Task: estimate the r2SCAN+rVV10 result for the reaction MoO2Cl* → MoO2* + Cl* (further dissociation; following MoO2Cl2 → MoO2Cl* + Cl*; the grafted Mo is bonded to three Ru of the surface) on clean ruthenium (0001) surface (surface supercell of 1.01 nm²).
Answer: transition-state Bader charge of the reacting Ru atom 0.07 e, transition-state Bader charge of the reacting Mo atom 1.59 e and transition-state Bader charge of the reacting Cl atom -0.54 e